Compound & Space group & Functional & Result \\
\hline
BaPd$_2$In$_2$ & C2/m, #12 & DFT-r2SCAN & Pd quadrupolar coupling constant C$_Q$ (absolute value) 155 MHz; maximum palladium nuclear quadrupole resonance (NQR) frequency 44.3 MHz; In-site V$_{zz}$ 5.38 ×10²¹ V/m²; quadrupole asymmetry parameter for indium 0.04; In quadrupolar coupling constant C$_Q$ (absolute value) 100 MHz; maximum indium nuclear quadrupole resonance (NQR) frequency 16.7 MHz \\
Ti$_2$Pd$_9$Al & P4/mmm, #123 & DFT-r2SCAN & plasma energy ħω_p 2.63 eV; v$_F$,rms 3.28 ×10⁵ m/s; bulk resistivity × electron mean free path 27.8 ×10⁻¹⁶ Ω m²; ħω_p,min 2.20 eV; maximum Drude plasma frequency 2.82 eV; ρ × λ (best axis) 25.5 ×10⁻¹⁶ Ω m² \\
Tb$_3$ReO$_7$ & Amm2, #38 & r²SCAN shifted to the HSE06 gap & refractive index n$_a$ at 589 nm 2.44; real part of the refractive index for E ∥ b at 589 nm 2.31; refractive index along the c axis at 589 nm 2.24 \\
La$_2$Pd$_4$SnP$_3$ & P$\bar{4}$m2, #115 & DFT-r2SCAN & plasma energy ħω_p 2.95 eV; v$_F$,rms 4.07 ×10⁵ m/s; bulk resistivity × electron mean free path 24.6 ×10⁻¹⁶ Ω m²; ħω_p,min 1.69 eV; maximum Drude plasma frequency 3.41 eV; ρ × λ (best axis) 18.9 ×10⁻¹⁶ Ω m² \\